Computed values

| compound | space group | case | theory | remark | result | experimental value |
|---|---|---|---|---|---|---|
| Ti₄Ir₂Si₃Ge | Immm | - | LDA | - | density of states within about 0.4 eV of the Fermi level 0.577 states/eV per atom | - |
| Hf₂ZrPd₄Ge₂Si₂ | Immm | on the lattice of Hf2ZrNi4Ge2Si2 | r2SCAN | - | density of states within about 0.4 eV of the Fermi level 0.235 states/eV per atom; shear modulus (Hill average) 128.8 GPa; Young's modulus (Hill average) 338.4 GPa; Poisson's ratio (Hill average) 0.313; longitudinal speed of sound in a polycrystal 6.466 km/s; transverse speed of sound in a polycrystal 3.370 km/s | - |
| Al4NP2Sb | Ima2 | - | HSE06 | - | density of states within about 0.4 eV of the Fermi level 0.144 states/eV per atom | - |
| URh₂Ge₂ | I4/mmm | - | HSE06 | - | density of states within about 0.4 eV of the Fermi level 0.374 states/eV per atom; largest spin moment on one atom 2.630 μB | - |
| Sc₂CrAuC | Cmmm | spins parallel | LDA | - | density of states within about 0.4 eV of the Fermi level 0.766 states/eV per atom; spin polarisation near the Fermi level -18.42 %; largest spin moment on one atom 1.236 μB | - |
| Sc₂HfZr₃Zn₆ | I4mm | -2% biaxial strain in the (001) plane | HISS | - | density of states within about 0.4 eV of the Fermi level 0.469 states/eV per atom | - |
| ReMo₃S₇Se | P3m1 | - | LDA | - | density of states within about 0.4 eV of the Fermi level 0.363 states/eV per atom; spin polarisation near the Fermi level 6.46 %; largest spin moment on one atom 0.323 μB | - |
| Au7Pd2In2 | Immm | - | PBEsol | - | density of states within about 0.4 eV of the Fermi level 0.317 states/eV per atom | - |
| MnS₂ | Fd-3m | on the lattice of TiS2 | LDA (VWN) | - | density of states within about 0.4 eV of the Fermi level 0.366 states/eV per atom; spin polarisation near the Fermi level -18.78 %; largest spin moment on one atom 2.847 μB | unstrained MnS2 (pyrite, Pa-3): ordered moment 5 μB (for Mn) |
| MnPd₂Pt₉ | P4/mmm | - | HSE06 | - | density of states within about 0.4 eV of the Fermi level 0.586 states/eV per atom; spin polarisation near the Fermi level -28.24 %; largest spin moment on one atom 4.353 μB | - |
| V4ZrS10 | P-3m1 | - | rev-vdW-DF2 | - | density of states within about 0.4 eV of the Fermi level 0.603 states/eV per atom; spin polarisation near the Fermi level 16.47 %; largest spin moment on one atom 0.671 μB | - |
| Pb₄Zn₃Se₇ | R3m | at 4 GPa | PBEsol | - | density of states within about 0.4 eV of the Fermi level 0.116 states/eV per atom | - |
| YNiS₃ | Pnma | -3% biaxial strain in the (001) plane | SOGGA | - | density of states within about 0.4 eV of the Fermi level 0.518 states/eV per atom | - |
| Nb10Mo | C2/m | at 2 GPa | N12 | - | density of states within about 0.4 eV of the Fermi level 1.318 states/eV per atom | - |
| Sn₃Si₃C₈ | R3m | at 3 GPa | PBEsol | - | density of states within about 0.4 eV of the Fermi level 0.057 states/eV per atom | - |
| Cu2HgSiSeTe3 | Cm | Cm order with 50% unlike pairs | r2SCAN-L | - | density of states within about 0.4 eV of the Fermi level 0.301 states/eV per atom | - |
| Nb3Mo13 | Amm2 | at 5 GPa | r2SCAN | - | density of states within about 0.4 eV of the Fermi level 0.520 states/eV per atom | - |
| Ti₂W₁₀Al₃Cu | Fmm2 | +1.5% biaxial strain in the (001) plane | r2SCAN | - | density of states within about 0.4 eV of the Fermi level 0.745 states/eV per atom; energy relative to the unstrained cell 10.54 meV/atom; mean in-plane stress, positive in tension 7.185 GPa | - |
| AuIn₂ | Pnma | +2% biaxial strain in the (010) plane | r2SCAN | doubtful | density of states within about 0.4 eV of the Fermi level 0.374 states/eV per atom; energy relative to the unstrained cell 4.413 meV/atom | - |
| Pd₂P | Cmc2₁ | - | PBEsol | - | density of states within about 0.4 eV of the Fermi level 0.335 states/eV per atom; shear modulus (Hill average) 37.29 GPa; Young's modulus (Hill average) 104.1 GPa; Poisson's ratio (Hill average) 0.396; longitudinal speed of sound in a polycrystal 4.768 km/s; transverse speed of sound in a polycrystal 1.981 km/s | - |
| Pd₃In₇ | Im-3m | +2.4% uniaxial strain along [001], other dimensions held | r2SCAN | doubtful | density of states within about 0.4 eV of the Fermi level 0.279 states/eV per atom | - |
| Fe3CoPd2Ni6 | P4mm | - | HSE06 | - | density of states within about 0.4 eV of the Fermi level 0.272 states/eV per atom; spin polarisation near the Fermi level -24.24 %; largest spin moment on one atom 3.564 μB | - |
| Pb₈Si₇C | R3m | - | PBEsol | - | density of states within about 0.4 eV of the Fermi level 0.237 states/eV per atom | - |
| Nb₂W₄C₃N₃ | P3m1 | - | HSE06 | - | density of states within about 0.4 eV of the Fermi level 0.169 states/eV per atom; shear modulus (Hill average) 254.2 GPa; Young's modulus (Hill average) 625.1 GPa; elastic constant C11 707.1 GPa; elastic constant C12 229.1 GPa; elastic constant C13 178.3 GPa | - |